{"formula": "a-Al2O3/a-In3GaZn2O8 interface with a nearby oxygen vacancy", "case": "5.2 Å into the amorphous Al2O3 from interface 1", "xc": "r²SCAN", "remark": "one site in one model; one charge is only metastable; the same calculation in HSE06 missed its lab check", "transition level above valence band of amorphous In3GaZn2O8 (+1/0) [eV]": 2.35}
{"formula": "H at an interstitial site in amorphous Ga-Zn oxide (Ga:Zn = 1:1 at. ratio)", "case": "162-atom sample no. 1, Fermi level at the conduction band minimum, against ½H2", "xc": "HISS", "remark": "a learned potential made the glass; not checked against measurements", "formation energy at the most stable site (charge +1) [eV]": -0.21, "formation energy at the most stable site (charge -1, counting only the hydride at -1) [eV]": -0.83}
{"formula": "amorphous In-Ga-Zn-O (In:Ga:Zn = 4:1:1)", "case": "O atom (bonded to 2 Ga and 1 Zn; 2.82 Å from the defect) at an O vacancy holding one H (charge -1; as H on metal; the missing O was bonded to 3 In and 1 Ga; nearest metals In at 2.2 Å, In at 2.2 Å, Ga at 2.6 Å, In at 2.9 Å and In at 3.0 Å)", "xc": "HSE06 on r²SCAN geometries", "remark": "such values missed their lab check; a learned potential made the glass; metals trap two of the electrons, and in HSE06 such forms are almost never as stable as charge +1; includes a lasting rearrangement of the glass", "quadrupole coupling C_Q of ¹⁷O [MHz]": 4.16}
{"formula": "amorphous Si3N4 with surface densities of 4.3 NH2 and 4.3 NH per nm²", "case": "tris(acetylacetonato)ruthenium adsorbed, 2.33 nm² cell, gas at 10 Pa", "xc": "transition-state theory on optB88-vdW//r²SCAN+rVV10", "remark": "not checked against measurements; one patch of a glass that a learned potential made; the slab has a lower form", "log10 of the equilibrium fractional coverage by the intact molecule, ignoring reactions (250 °C)": -4.2}
{"formula": "h-boron nitride", "case": "cobalt interstitial defect", "xc": "DD-RSH-CAM", "distance from the Co atom to its nearest neighbour, N (charge +2) [Å]": 2.22, "distance from the Co atom to its nearest neighbour, N (charge +1) [Å]": 2.26, "distance from the Co atom to its nearest neighbour, B (charge 0) [Å]": 2.14, "distance from the Co atom to its nearest neighbour, B (charge -1) [Å]": 1.96}
{"formula": "monoclinic zirconia", "case": "vacancy on the oxygen sublattice, charge +1, spin 1/2, on the O site with 3 Zr at a mean 2.09 Å, about C1 symmetry, nucleus: O with 3 Zr at 2.04 to 2.19 Å, 3.78 Å from the atom with the most spin", "xc": "HSE06", "isotropic ¹⁷O hyperfine coupling a [MHz]": -5.51, "axial ¹⁷O hyperfine coupling b (A∥ = a + 2b) [MHz]": -1.35, "quadrupole coupling eQVzz/h of ¹⁷O [MHz]": 0.99, "field-gradient asymmetry η": 0.81, "net spin on the atom (in its Voronoi cell) [electrons]": 0.033, "net s spin on the atom (in its PAW sphere) [electrons]": 0.001}
{"formula": "one Na atom on a free-standing trigonal-prismatic (1H) MoS2 monolayer missing one S atom from its upper face", "xc": "HSE06+rVV10 on r²SCAN+rVV10 geometries", "remark": "not checked against measurements", "barrier to pass through the sheet from where it lands (from above) [eV]": 7.48, "barrier to pass through the sheet from where it lands (from below) [eV]": 7.19}
{"formula": "Ru(0001) surface with an adatom", "case": "reaction Ru* + 2 HCl(g) + CO(g) → RuCl2(CO)(g) + H2(g) at the added Ru atom (originally bonded to 3 Ru), 1.57 nm² cell", "xc": "r²SCAN+rVV10", "remark": "not checked against measurements; another spin state is close in energy", "overall reaction energy per atom removed [eV]": -0.53}
{"formula": "amorphous InGaZnO4 of low density (5.53 g/cm³)", "case": "O atom (bonded to 2 In, 1 Ga and 1 Zn at 1.86 to 2.32 Å), defect-free, quenched sample 7", "xc": "r²SCAN with semicore states", "remark": "such values missed their lab check; a learned potential made the glass", "quadrupole coupling C_Q of ¹⁷O [MHz]": 4.48}
{"formula": "gas-phase reaction Ru(EtCp)Me(CO)2 + H2 → RuHMe(CO)2 + EtCpH", "xc": "CCSD(T)//PBE0-D3(BJ)", "remark": "not checked against measurements", "reaction enthalpy at 298 K [kJ/mol]": 246.1}
{"formula": "the gas-phase dissociation Si(SiCl3)Cl → SiCl + SiCl3", "xc": "CCSD(T)//ωB97X-D3(BJ)", "remark": "not checked against measurements", "bond dissociation energy at 0 K [eV]": 2.56}
{"formula": "AlMe3 adsorbed on hydroxylated β-Ga2O3(010), with 5.8 terminal OH and 5.8 bridging OH per nm²", "case": "coverage 0.73 per nm², reacted: split into AlC2H6 (on O) and CH3 (on Ga), 1 Al-C bond opened", "xc": "r²SCAN+rVV10", "remark": "not checked against measurements; counts from the monomer, though the vapour can be largely dimers; other products may be lower", "reactive adsorption energy from the gas (negative if exothermic) [eV]": -2.62}
{"formula": "dissociative electron ionisation of an isolated MgF(NH2) molecule into Mg(NH2)⁺, atomic fluorine and 2 outgoing electrons", "xc": "r²SCAN-D4//ωB97X-D3(BJ)", "remark": "not checked against measurements", "thermochemical threshold energy at 0 K [eV]": 13.14}
{"formula": "YNi4As2", "sg": "#136", "case": "r2SCAN structure", "xc": "r²SCAN + SOC", "product ρλ of resistivity and mean free path (constant mean free path, along a) [×10⁻¹⁶ Ω m²]": 22.9, "product ρλ of resistivity and mean free path (constant mean free path, along c) [×10⁻¹⁶ Ω m²]": 11.8, "product ρλ of resistivity and mean free path (constant mean free path, from the conductivity's mean over directions) [×10⁻¹⁶ Ω m²]": 17.4}
{"formula": "a-HfO2 with a surface OH coverage of 6.7 per nm²", "case": "pentanenitrile adsorbed, 1.19 nm² cell", "xc": "ωB97M-V//r²SCAN+rVV10", "remark": "not checked against measurements; one patch of a glass that a learned potential made", "molecular adsorption energy (negative if bound) [eV]": -1.23}
{"formula": "amorphous In-Ga-Zn-O (In:Ga:Zn = 3:1:1)", "case": "In atom (bonded to 5 O and 1 H; to 6 O without the defect; 2.17 Å from the defect) at an O vacancy holding one H (charge +1; as H on metal; the missing O was bonded to 2 In, 1 Ga and 1 Zn; nearest metals Ga at 1.9 Å, In at 2.4 Å, In at 2.5 Å, Zn at 2.6 Å and In at 3.4 Å)", "xc": "LAK on r²SCAN geometries", "remark": "such values missed their lab check, which had only other elements; a learned potential made the glass", "quadrupole coupling C_Q of ¹¹⁵In [MHz]": 213}
{"formula": "HZO", "sg": "#7", "case": "hydrogen interstitial defect, polar orthorhombic phase, Hf and Zr in alternate (001) planes, charge 0, spin 1/2, about C1 symmetry, nucleus: Zr with 7 O at 2.05 to 2.25 Å, 3.53 Å from the atom with the most spin", "xc": "r²SCAN on HSE06 geometries", "remark": "hardly checked against measurements for such a metal; this charge is never the stable one; the orbital term is left out, and may be large; the isotropic part lacks core polarization; in a test radical the isotropic part was over 25% off the all-electron value", "axial ⁹¹Zr hyperfine coupling b (A∥ = a + 2b) [MHz]": 1.07}
{"formula": "an N vacancy near the interface of SiO2 on Si3N4", "case": "6.2 Å into the amorphous Si3N4 from interface 2, at a site bonded to 3 Si", "xc": "HSE06", "remark": "one site in one model; a metastable level; this method missed its lab check", "transition level above valence band of amorphous Si3N4 (-1/-2) [eV]": 3.28, "transition level below conduction band of amorphous Si3N4 (-1/-2) [eV]": 1.16, "transition level above valence band of amorphous SiO2 (-1/-2) [eV]": 5.62, "transition level below conduction band of amorphous SiO2 (-1/-2) [eV]": 1.85, "transition level above valence band of amorphous Si3N4 (-2/-3) [eV]": 3.23, "transition level below conduction band of amorphous Si3N4 (-2/-3) [eV]": 1.22}
{"formula": "single H atom inserted into amorphous TiSi", "case": "in one cell, at the highest saddle of the easiest endless path, with nearby atoms Si 1.71, Ti 1.73, Ti 1.74 Å away, without zero-point energy", "xc": "RPBE on rescaled r²SCAN geometries", "remark": "not checked against measurements; for H in metallic glasses such barriers are mostly above the measured ones; a learned potential made the glass", "activation energy of permeation (per atom, from H2 gas) [eV]": 0.74, "activation energy of diffusion [eV]": 1.06}
{"formula": "bare Mo(110)", "case": "ordered monolayer of the thiol C10H5F17S (R-SH → RS* + ½ H2, R = 1H,1H,2H,2H-perfluorodecyl), 3.58 molecules per nm², 1 per cell", "xc": "optB88-vdW on rev-vdW-DF2 geometries", "remark": "this kind of calculation missed its lab check; such changes were mostly too negative; noisy by about 0.05 eV", "change in work function on coating [eV]": 0.00}
{"formula": "a-SiO2 with a surface OH coverage of 4.1 per nm²", "case": "reaction O-H* + Ru(tmm)(CO)3 → O-Ru(CO)3(tmm·H)* (Ru(tmm)(CO)3 = tricarbonyl(trimethylenemethane)ruthenium) at a full inhibitor layer of butylphosphonic acid (bound by BuPO3H2 + OH* → PC4H10O3* + H2O; 3.4 per nm²), 1.45 nm² cell", "xc": "ωB97M-V//r²SCAN+rVV10", "remark": "not checked against measurements; a structure isn't fully relaxed; from a constrained structure, not a true saddle; one patch of a glass that a learned potential made; the slab has a lower form", "transition-state energy (relative to the separated reactants) [eV]": 2.66, "activation barrier (from the adsorbed state) [eV]": 3.50, "shift of the transition-state energy by the inhibitor (inhibited less uninhibited surface, each at its best site) [eV]": 2.53}
{"formula": "gaseous ZnMe(OCH2CF3)", "case": "name: methyl(2,2,2-trifluoroethoxo)zinc", "xc": "ωB97M-V without VV10//ωB97X-D3(BJ)", "remark": "not checked against measurements", "mean static electronic polarizability [Å³]": 10.1}
{"formula": "4H-silicon carbide", "case": "complex formed by aluminum substituting for silicon and a hydrogen interstitial defect, 4H polytype, charge 0, Cs symmetry", "xc": "PBEsol at r²SCAN's lattice", "bond length H-C (at the defect) [Å]": 1.126, "bond length Al-H (at the defect) [Å]": 1.725}
{"formula": "a-La2O3/a-SiO2 interface with a nearby oxygen vacancy", "case": "0.5 Å into the amorphous La2O3 from interface 1, total charge +2, reaction: H in the O vacancy + H on a nearby anion → the vacancy + H2", "xc": "HSE06 + transition-state theory with a kT/h prefactor", "remark": "one path at one site in one model; more than one step, with one saddle converged; not checked against measurements", "log10 of the zero-point-corrected forward rate per second (at 125 °C)": -31.4, "log10 of the zero-point-corrected forward rate per second (at 400 °C)": -13.1}
{"formula": "gaseous OsOF3⁻", "case": "anion of: trifluorooxoosmium", "xc": "ωB97M-V//ωB97X-D3(BJ)", "ground-state spin multiplicity": 1}
{"formula": "gas-phase reaction Ge(nPr)Cl3 → GeCl3 + nPr", "xc": "a collision-limit estimate on PBE0-D3(BJ)", "remark": "not checked against measurements", "log10 of an upper bound on the high-pressure rate constant in s⁻¹ (200 °C)": -13.9, "log10 of an upper bound on the high-pressure rate constant in s⁻¹ (300 °C)": -8.0, "log10 of an upper bound on the high-pressure rate constant in s⁻¹ (400 °C)": -3.8}
{"formula": "pristine Cu(111) after an uptake of 1.5 Cl atoms nm⁻²", "case": "recoil ejection of CuCl from the surface, kick along the outward normal to the group CuCl as a whole with ligands that it shared with its neighbours, which has 9 Cu-Cu and 2 Cl-Cu bonds to the surface and whose Cu lies 1.84 Å below the highest atom, 0.66 nm² cell at 0 K, one trajectory after a recoil of 4.85 eV", "xc": "r²SCAN molecular dynamics", "magnetic moment within the CuCl's atomic spheres (at 199.4 fs) [μB]": 0.00}
{"formula": "the gas-phase ligand exchange SiBr4 + AlH(CH3)2 → SiHBr3 + Al(CH3)2Br", "xc": "ωB97M-V//ωB97X-D3(BJ)", "remark": "not checked against measurements", "transition-state enthalpy at 298 K (relative to the separated reactants, singlet path, step 1 of 2) [kJ/mol]": -4.0}
{"formula": "hydrogenated a-C containing 36 atom % H (C96H54 supercell)", "case": "reaction C=C + HF → C(F)-CH of one molecule with one C=C bond, at one 1.37 Å bond picked for a low product, with the attacked C bonded to 1 H and 2 C, and the double bond's other C to 3 C at angles of 108° and 127° to the bond", "xc": "PBE0-D3(BJ) on r²SCAN+rVV10 geometries", "remark": "not checked against measurements; the glass is a bond-switching model", "energy of the molecule beside the bond before it reacts (relative to the free gas and the empty glass) [eV]": -0.32}
{"formula": "molybdenum disulfide", "sg": "#194", "case": "2H polytype, in tension along [2-1-10], other stresses relaxed", "xc": "optB88-vdW", "remark": "the structure may change to another form before the highest stress", "true tensile stress (at 25% tensile strain) [GPa]": 16.2}
{"formula": "amorphous In-Ga-Zn-O (In:Ga:Zn = 2:3:1)", "case": "In atom (bonded to 4 O at 2.05 to 2.14 Å), defect-free, quenched sample 1", "xc": "LAK on r²SCAN geometries", "remark": "such values missed their lab check, which had only other elements; a learned potential made the glass; the sign means little, as η is near 1", "quadrupole coupling C_Q of ¹¹⁵In [MHz]": -189}
{"formula": "the aqueous equilibrium [Co(NH3)(H2O)5]³⁺ ⇌ [Co(NH3)(OH)(H2O)4]²⁺ + H⁺", "xc": "DLPNO-CCSD(T)/CBS//B3LYP-D4 plus ωB97M-V/SMD solvation with no outer waters and a literature proton hydration energy", "remark": "the same calculation in ωB97M-V/SMD missed its lab check; the method's mean absolute error on like measurements is 4.4 log units; a large T1 diagnostic", "pKa at 25 °C": -6.5}